First-principles data

rock-salt MgO, nitrogen-on-oxygen substitution, 1 in 16 | HSEsol | computed widest gap near the Fermi level: 5.016 eV | computed gap between filled and empty levels: 0.000 eV | net spin moment of the cell: 1 μB | largest spin moment on one atom: 0.506 μB [experimental value: undoped MgO (Fm-3m): band gap = 7.7 eV (direct, optical)]
beta-Y2Si2O7 | AM05 | computed widest gap near the Fermi level: 4.895 eV | computed gap between filled and empty levels: 4.895 eV
TiSiC2 (R3m, rhombohedral), nitrogen-on-carbon substitution (next to 1 Si and 3 Ti), 1 in 14 | r²SCAN (remark: doubtful: the moment doesn't fit the electron count, so bands are partly filled on this k-mesh) | computed widest gap near the Fermi level: 1.562 eV | computed gap between filled and empty levels: 0.000 eV
MoSTe (Cm), neutral H interstitial, 27-atom cell | r2SCAN+rVV10 | computed widest gap near the Fermi level: 0.917 eV | computed gap between filled and empty levels: 0.000 eV
Hf3N2O3 (Cmcm, orthorhombic) | HSE03 | computed widest gap near the Fermi level: 4.371 eV | computed gap between filled and empty levels: 4.371 eV
SnPbSeTe (R3m, rhombohedral) | B3LYP | computed widest gap near the Fermi level: 1.121 eV | computed gap between filled and empty levels: 1.121 eV
Sn2NiPdZr2 (R3m, rhombohedral), neutral interstitial hydrogen, 24-atom cell | GGA-PBEsol | computed widest gap near the Fermi level: 0.311 eV | computed gap between filled and empty levels: 0.000 eV
Ga6P3Sb2As (P1, triclinic), indium-on-gallium substitution (site 1 of 3), 1 in 18 | HSE06@PBE | computed widest gap near the Fermi level: 1.072 eV | computed gap between filled and empty levels: 1.072 eV
ordered Ga0.5Al0.5As (P3m1, trigonal) | DFT-LDA | computed widest gap near the Fermi level: 0.763 eV | computed gap between filled and empty levels: 0.763 eV
SnSi4C5 (I-4m2) | PBE+D3 | computed widest gap near the Fermi level: 1.279 eV | computed gap between filled and empty levels: 1.279 eV
willemite-II Si3N4 | RPBE | computed widest gap near the Fermi level: 4.094 eV | computed gap between filled and empty levels: 4.094 eV [experimental value: Si3N4 (amorphous): band gap = 5.0 eV (approximate value)]
BaSnF6 (R-3), In substituting for Sn, 1 in 4 | PBE+D3 | computed widest gap near the Fermi level: 5.625 eV | computed gap between filled and empty levels: 0.000 eV